Calculated properties

- fluorite CaF2(111) with a rhombohedral Ni3S2(10-11) overlayer, lattice match 2: r²SCAN+rVV10 with HSE06 band edges (remark: this method failed a lab check: a barrier's change between two metals on one substrate) n-SBH 4.02 eV, p-SBH 5.48 eV
- cubic ZnSe(110) with a cubic Ca(110) overlayer: r²SCAN+rVV10 with HSE06 band edges (remark: this method failed a lab check: a barrier's change between two metals on one substrate) n-SBH 0.452 eV, p-SBH 1.89 eV
- Fd-3m Co3O4(110) on P4mm BaTiO3(110), fit 2: r²SCAN+rVV10 separation work 2.63 J/m^2, shortest nearest-neighbour distance across the interface 1.90 angstrom, interfacial dipole 0.689 eV
- trigonal CaI2(0001)/hexagonal BaAgP(11-20) interface, lattice match 2: r²SCAN+rVV10 with HSE06 band edges VBM of the film relative to the substrate -3.55 eV, CBM of the film relative to the substrate -0.00999 eV
- h-YInO3(11-20) with a delafossite PtCoO2(01-12) overlayer: r²SCAN+rVV10 with HSE06 band edges (remark: this method failed a lab check: a barrier's change between two metals on one substrate) n-SBH 1.72 eV, p-SBH 1.86 eV
- orthorhombic Ca2Sn(100)/cubic BAs(110) interface: r²SCAN+rVV10 with HSE06 band edges VBM of the film relative to the substrate 0.258 eV, CBM of the film relative to the substrate -1.12 eV
- TiS2/monolayer BiOCl junction: r²SCAN+rVV10 with HSE06 band edges (remark: this method failed a lab check: a barrier's change between two contacts, against spectra) n-SBH 1.26 eV, p-SBH 2.28 eV
- amorphous HfSiO4 with a Sb3Mo overlayer: r2SCAN meta-GGA (remark: a learned potential made the glass) work function of the separated electrode 4.39 eV, unrelaxed work of adhesion 0.167 J/m^2